V11S21 in #148; r2SCAN meta-GGA; formation energy -1.05 eV/atom